Task: estimate the transition-state theory on optB88-vdW//r2SCAN+rVV10 result for the reaction [C4H12NSi]* + Ru(acac)2(CO)2 → [C4H12NSi]Ru(acac)2(CO)* + CO (Ru(acac)2(CO)2 = bis(acetylacetonato)dicarbonylruthenium) at a full inhibitor layer of bis(dimethylamino)dimethylsilane (bound by SiMe2(NMe2)2 + H* → SiC4H12N* + C2H7N; 2.1 per nm²), less one molecule per cell, on amorphous SiO2 with 4.1 OH per nm² (1.45 nm² cell, gas at 10 Pa) (remark: not checked against measurements; one patch of a glass that a learned potential made; the reference layer relaxed to a lower form; the slab has a lower form; with estimated vibrations).
Answer: log10 of the surface reaction rate constant relative to the adsorbed state, k in s⁻¹, T = 250 °C -11.5